DFT results

Task: estimate the r2SCAN+U result for Cs1 Cu1 O1 (space group Cmcm, No. 63) (temperature: 300).
Answer: lattice thermal conductivity in its best direction at 300 K by the Boltzmann equation in r2SCAN+U 2.21 W/(m K), mean lattice thermal conductivity with one isotope of each element at 300 K by the Boltzmann equation in r2SCAN+U 1.39 W/(m K), share of the heat-carrying phonons' scattering that is by four-phonon collisions at 300 K by the Boltzmann equation in r2SCAN+U 18.4 %, free path beyond which half of the heat is carried at 300 K by the Boltzmann equation in r2SCAN+U 6.5 nm, lattice thermal conductivity along a at 300 K by the Boltzmann equation in r2SCAN+U 1.14 W/(m K) and lattice thermal conductivity along b at 300 K by the Boltzmann equation in r2SCAN+U 0.79 W/(m K)